DFT results

We ran DFT-PBEsol on cubic In2Rh (Fm-3m) and found that its Poisson's ratio (Voigt–Reuss–Hill average) is 0.367, its longitudinal acoustic velocity (polycrystalline average) is 4.116 km/s, its S-wave velocity of the polycrystalline material is 1.884 km/s and its elastic-constant Debye temperature TD is 230.2 K.
We ran DFT-r2SCAN on cubic CdBa2SeO6 (Fm-3m) and found that its Poisson's ratio (Voigt–Reuss–Hill average) is 0.280, its longitudinal acoustic velocity (polycrystalline average) is 5.684 km/s, its S-wave velocity of the polycrystalline material is 3.140 km/s and its elastic-constant Debye temperature TD is 435.3 K.
When Nb4Mn4Ni4Zn3Ga (P-43m) is calculated with DFT-r2SCAN, the Poisson's ratio (Voigt–Reuss–Hill average) is 0.334, the longitudinal acoustic velocity (polycrystalline average) is 5.900 km/s, the S-wave velocity of the polycrystalline material is 2.945 km/s and the elastic-constant Debye temperature TD is 417.9 K.
We ran optB88-vdW on Cd3SbCl3 (Pm-3m) and found that its Poisson's ratio (Voigt–Reuss–Hill average) is 0.321, its longitudinal acoustic velocity (polycrystalline average) is 3.809 km/s, its S-wave velocity of the polycrystalline material is 1.956 km/s and its elastic-constant Debye temperature TD is 217.8 K.